Calculated properties

Calculations on Ni3Se4O10Cl2 [C2/m] with r²SCAN+U yield a maximum local moment m_max of 1.70 μB, a μ_0M_s of 0.08 T and a magnetic energy difference ΔE = E_other − E_FM (lowest-energy other order) of -2 meV per magnetic atom.